Relaxed structures from a DFT study of the gas-phase oxidative addition RhCl(PF3) + HBr → RhHBrCl(PF3)

They can include metastable forms and fragments. Learned potentials proposed many of the starting structures.

A free molecule (1 Br, 1 Cl, 3 F, 1 H, 1 P and 1 Rh atoms, singlet), relaxed in ωB97X-D3(BJ):
8
pbc="F F F"
Rh -0.003 -0.397 -1.226
Br -0.267 1.898 -1.865
Cl 0.073 -2.636 -1.014
F 0.641 1.341 1.269
P -0.246 0.205 0.741
F 0.009 -0.856 1.824
F -1.649 0.692 1.143
H 1.442 -0.246 -0.871

The reactants' complex (1 Br, 1 Cl, 3 F, 1 H, 1 P and 1 Rh atoms, triplet), relaxed in ωB97X-D3(BJ):
8
pbc="F F F"
Rh -0.38 0.106 0.88
Cl -2.237 0.413 2.274
F 2.574 0.923 -0.218
P 1.48 -0.189 -0.252
F 1.389 -0.372 -1.799
F 2.384 -1.419 0.071
Br -2.252 0.186 -1.108
H -2.957 0.353 0.152
